DFT results

1T-hafnium disulfide [P3̄m1], strontium substitutional on hafnium (Sr(Hf)) / DD-RSH-CAM / upper limit of the stable charge-state range 2 e / minimum stable charge q_min -2 e
luzonite Ga3AlAs4 [P-43m], Pb on Al's site, an ordered alloy / r2SCAN with HSE06 band edges (remark: this method missed its lab check) / upper limit of the stable charge-state range 1 e / minimum stable charge q_min 0.00 e
trigonal yttrium oxyfluoride, bismuth substitutional on yttrium (Bi(Y)) / r2SCAN with HSE06 band edges (remark: a further charge may be stable; the carriers may be the host's own; a charge may not be stable) / upper limit of the stable charge-state range 2 e
ordered Mg₀.₅Zn₀.₅O [Pmc2₁], gold substitutional on zinc (Au(Zn)), chemically ordered alloy / HSE / upper limit of the stable charge-state range 2 e / minimum stable charge q_min -1 e